- Mo (molybdenum) (No. 229), randomly distributed substitutional Nb on Mo sites, N_defects/N_sites = 12.0/100: DFT (PBEsol) d_min(Nb–Nb) 2.73 Å, shortest Nb–Mo distance 2.68 Å, d_min(Mo–Mo) 2.66 Å